DFT results

GLLB-SC run on As2BaNa4 [R-3m, no. 166], +1% (10-10) biaxial strain finished: calculated band gap = 2.0 eV